DFT results

cubic YZrZn4 in F-43m, neutral Zn vacancy, 24-atom cell
functional: r²SCAN+SOC
density of states within about 0.4 eV of the Fermi level: 0.873 states/eV per atom

triclinic Sc4BBr3Cl2 in P-1
functional: HSE06
density of states within about 0.4 eV of the Fermi level: 0.298 states/eV per atom

tetragonal CrCo8 in I4/mmm, substitutional Al on the Co site (next to 11 Co and 1 Cr), 1 in 24
functional: PBEsol
remark: doubtful
density of states within about 0.4 eV of the Fermi level: 1.241 states/eV per atom
spin polarisation near the Fermi level: -42.96 %
net spin moment of the cell: 23.31 μB
largest spin moment on one atom: 1.554 μB

Rh2PdSb in I4/mmm, neutral Pd vacancy, 32-atom cell
functional: HSE06
density of states within about 0.4 eV of the Fermi level: 0.601 states/eV per atom

hexagonal Rh3Zn in P6_3/mmc, neutral C at an interstitial site, 24-atom cell
functional: vdW-DF3-opt1
density of states within about 0.4 eV of the Fermi level: 1.041 states/eV per atom

monoclinic Cu6Zn5Ge in P2/m, neutral Cu vacancy (next to 4 Cu, 2 Ge and 6 Zn), 24-atom cell
functional: LDA
density of states within about 0.4 eV of the Fermi level: 0.260 states/eV per atom

tetragonal TiMo7 in P4/mmm
functional: LDA
density of states within about 0.4 eV of the Fermi level: 0.571 states/eV per atom

LaIrCoSi2 in I-4m2, neutral Si vacancy, 25-atom cell
functional: PBEsol
density of states within about 0.4 eV of the Fermi level: 0.594 states/eV per atom

trigonal Hf8C3As2N3 in P-3m1, substitutional O on the N site (site 1 of 2), 16.7% O
functional: r2SCAN
density of states within about 0.4 eV of the Fermi level: 0.220 states/eV per atom

HfZrC2 in P-3m1
functional: PBEsol
density of states within about 0.4 eV of the Fermi level: 0.155 states/eV per atom

orthorhombic Sc6Ru5 in Immm
functional: PBEsol
density of states within about 0.4 eV of the Fermi level: 0.726 states/eV per atom
shear modulus (Hill average): 38.74 GPa
Young's modulus (Hill average): 105.5 GPa
highest zone-centre vibration of the computed cell: 286.6 cm⁻¹
Poisson's ratio (Hill average): 0.362
longitudinal speed of sound in a polycrystal: 5.131 km/s

tetragonal LaRhCoAs2 in P4/nmm, substitutional Ga on the As site (5-fold site), 25% Ga
functional: HISS
density of states within about 0.4 eV of the Fermi level: 0.289 states/eV per atom

Y21Se13Cl in P3
functional: r²SCAN+rVV10
density of states within about 0.4 eV of the Fermi level: 0.659 states/eV per atom

monoclinic Ge5Te6 in C2/m, neutral Te vacancy (site 2 of 3), 33-atom cell
functional: r²SCAN+rVV10
density of states within about 0.4 eV of the Fermi level: 0.311 states/eV per atom

ZrCd3 in Pm-3m, neutral Cd vacancy, 32-atom cell
functional: LDA
density of states within about 0.4 eV of the Fermi level: 0.817 states/eV per atom

tetragonal BaIrRhP2 in I-4m2, neutral Ba vacancy, 25-atom cell
functional: r2SCAN
density of states within about 0.4 eV of the Fermi level: 0.480 states/eV per atom

cubic yttrium hexaboride in Pm-3m
functional: optB88-vdW
density of states within about 0.4 eV of the Fermi level: 0.123 states/eV per atom

Y6FeIn2 in P-62m, Ga substituting for In, 1 in 6
functional: LDA
density of states within about 0.4 eV of the Fermi level: 1.353 states/eV per atom
net spin moment of the cell: 0.000 μB
largest spin moment on one atom: 0.210 μB

tetragonal RhPt2Zn4 in I4/mmm, neutral Rh-on-Zn antisite defect, 28-atom cell
functional: PBEsol
density of states within about 0.4 eV of the Fermi level: 0.380 states/eV per atom

α-elemental chromium
functional: MS-B86bl
density of states within about 0.4 eV of the Fermi level: 0.683 states/eV per atom

tetragonal UFeC2 in P4/nmm, substitutional Lu on the U site, 1 in 8
functional: HSEsol
density of states within about 0.4 eV of the Fermi level: 0.418 states/eV per atom

cubic Laves phase TiCo2, substitutional Si on the Co site, 1 in 16
functional: PBEsol
density of states within about 0.4 eV of the Fermi level: 1.348 states/eV per atom

orthorhombic GaB4P4Sb in Imm2
functional: PBEsol
density of states within about 0.4 eV of the Fermi level: 0.055 states/eV per atom

TaMo2 in I4/mmm, Fe substituting for Mo, 1 in 18
functional: HSE06
density of states within about 0.4 eV of the Fermi level: 0.401 states/eV per atom
spin polarisation near the Fermi level: 10.30 %
net spin moment of the cell: 1.49 μB
largest spin moment on one atom: 3.066 μB